{"compound": "PtNi₂Ga", "space_group": "P4/mmm, #123", "method": "HISS", "remark": "doubtful: it relaxed to a cell whose proportions differ from the given one's by over 8%", "lowest optical phonon at the zone centre (negative if imaginary) [cm⁻¹]": 111.7}
{"compound": "InBPAs", "space_group": "Pmm2", "method": "DFT-PBEsol", "volume [Å³ per atom]": 18.7}
{"compound": "B2 YRh", "method": "DFT (r2SCAN)", "density of states within about 0.2 eV of the Fermi level [states/eV per atom]": 0.508, "mean Fermi velocity [10⁵ m/s]": 5.154}
{"compound": "Ag2MnSnS4", "space_group": "I-42m", "method": "DFT (r2SCAN)", "mean electron effective mass [electron masses]": 0.17}
{"compound": "Mg₄SnSiO₈", "space_group": "F4̄3m, #216", "method": "DFT (r2SCAN)", "volume [Å³ per atom]": 10.4}
{"compound": "Fe₃In", "space_group": "Pm3̄m, #221", "method": "rSCAN", "formation energy [eV per atom]": 0.14}
{"compound": "V₂WNb₂", "space_group": "R3̄m, #166", "method": "SevenNet-l3i5 (machine-learned potential)", "elastic constant C44 [GPa]": 40.01, "Poisson's ratio (Hill average)": 0.420, "longitudinal speed of sound in a polycrystal [km/s]": 5.019, "transverse speed of sound in a polycrystal [km/s]": 1.868, "elastic Debye temperature [K]": 251.6}
{"compound": "infinite-layer SrCuO₂", "space_group": "P4/mmm, #123", "system": "+2.25% uniaxial deformation along [100]", "method": "PET-OMAD-S (machine-learned potential)", "energy relative to the unstrained cell [meV/atom]": 3.635, "uniaxial stress, positive in tension [GPa]": 3.930}
{"compound": "NaGaSbH", "space_group": "P3m1, #156", "method": "DFT (LDA)", "calculated smallest direct gap [eV]": 0.863}
{"compound": "HfPbO₄", "space_group": "I4₁md, #109", "method": "DFT (r2SCAN)", "highest zone-centre vibration of the computed cell [cm⁻¹]": 746.1}
{"compound": "monoclinic copper germanium sulfide", "space_group": "Cc, #9", "system": "(010) in-plane biaxial strain of +1.5%", "method": "PET-OMat-S (machine-learned potential)", "volume [Å³ per atom]": 19.1}
{"compound": "AgCd₂GaSe₄", "space_group": "I4̄2m, #121", "method": "vdW-DF3-opt2", "mean electron effective mass [electron masses]": 0.04}